DFT results

δ-hafnium mononitride, biaxially strained by +3% in the (001) plane
functional: r2SCAN meta-GGA
mass density: 13.29 g/cm^3
average nearest-neighbor distance ⟨d_NN⟩: 2.227 angstrom
shortest Hf–neighbor distance in the first coordination shell: 2.227 angstrom
maximum distance from Hf to its first-shell neighbors: 2.323 angstrom
lattice strain Δd/d_0 of the (001) planes: -1.252 %
expt.: unstrained HfN (Fm-3m): density = 13.8 g/cm³

chalcopyrite copper gallium disulfide [I-42d]
functional: DFT (PBE)
mass density: 4.213 g/cm^3
average nearest-neighbor distance ⟨d_NN⟩: 2.324 angstrom
lattice constant a: 5.395 angstrom
c-axis lattice parameter: 10.69 angstrom
Ga-site bond length averaged over the 4 nearest neighbours: 2.339 angstrom
expt.: density = 4.35 g/cm³ (chalcopyrite), a = 5.349, c = 10.47 Å (chalcopyrite)

CdHg4S5 [R3m]
functional: DFT (PBEsol)
mass density: 7.077 g/cm^3
average nearest-neighbor distance ⟨d_NN⟩: 2.538 angstrom
lattice constant a: 4.150 angstrom
c-axis lattice parameter: 50.74 angstrom
Hg-site bond length averaged over the 4 nearest neighbours: 2.543 angstrom

trigonal S3 Se1 Sn1 Zr1 [P3m1]
functional: PBE+D3(BJ)
mass density: 4.668 g/cm^3
average nearest-neighbor distance ⟨d_NN⟩: 2.593 angstrom
lattice constant a: 3.685 angstrom
c-axis lattice parameter: 11.65 angstrom
Zr-site bond length averaged over the 6 nearest neighbours: 2.566 angstrom